{"formula": "monoclinic Ba2Mg3O6Sr", "sg": "No. 5", "xc": "HSE06", "avg. distance from Ba to its 4 NNs [Å]": 2.670, "avg. distance from Sr to its 4 NNs [Å]": 2.544}